Crystal	Symmetry	Case	Functional	Remark	Result
titanium chloride (TiCl4)	P2/c, No. 13	on the lattice of ZrCl4	DFT (LDA)	-	theoretical smallest direct gap 2.389 eV
Tl2Pb2CrO6	I4/mmm	-	DFT (r2SCAN)	doubtful: it includes the strain energy of another functional's geometry	formation energy -1.14 eV per atom
ordered SnS1.25Se0.75	Cm, No. 8	-1.5% biaxial strain in the (001) plane	DFT-PBE	doubtful	hole mass (harmonic mean over directions) 0.722 m_e
Li4Cr3Mn3O12	F222	-	PBE+U	-	largest spin moment on one atom 3.610 μB